Computed values

At the ωB97M-V//r²SCAN+rVV10 level, bis(ethylcyclopentadienyl)ruthenium adsorbed on a full inhibitor layer of dichlorodimethylsilane (bound by SiMe2Cl2 + H* → SiC2H6Cl* + HCl; 2.8 per nm²), less one molecule per cell, on a-SiO₂ with an OH site density of 4.1 sites/nm² (1.45 nm² surface unit cell) (remark: not checked against measurements; one patch of a glass that a learned potential made; the slab has a lower form) shows a non-dissociative adsorption energy (negative if bound) of -0.99 eV.